When monoclinic GaInTeSe (P2/m) (uniaxially strained by +1.6% along [001]) is calculated with r²SCAN, the unit-cell parameter a is 7.156 Å, the b-axis lattice constant is 4.156 Å, the unit-cell parameter c is 10.50 Å, the ρ<sub>calc</sub> is 6.238 g/cm³, the average nearest-neighbor distance is 2.878 Å and the smallest first-neighbour distance of selenium is 2.825 Å.
We ran vdW-DF on B20 CoSi and found that its mean atomic volume is 11 A^3/atom.
When monoclinic SnSi<sub>3</sub>O<sub>8</sub> (P2/m) (uniaxially strained by -1.5% along [001]) is calculated with vdW-DF, the m<sub>e</sub>* is 0.47 m₀.
We ran r²SCAN on rhombohedral ScB<sub>4</sub>N<sub>5</sub> (R3m) and found that its ρ<sub>calc</sub> is 3.630 g/cm³, its average nearest-neighbor distance is 1.601 Å, its unit-cell parameter a is 2.689 Å, its unit-cell parameter c is 34.67 Å and its Sc-site bond length averaged over the 4 nearest neighbours is 1.985 Å.
We ran r²SCAN on GeSi3O8 (Immm) (+6.75% shear strain between [010] and [100]) and found that its computed smallest valence-to-conduction band gap at the same k-point is 4.806 eV.
We ran PBE0 on cubic Ca<sub>3</sub>AsSb (Pm-3m) and found that its computed band gap is 1.6 eV.
When trigonal GaIn<sub>2</sub>SbAs<sub>2</sub> (P3m1) is calculated with PBE, the formation energy per atom is -0.2 eV/atom.
We ran PBE on monoclinic HfGeSiN<sub>4</sub> (Pm) and found that its m<sub>e</sub>* is 0.52 m₀.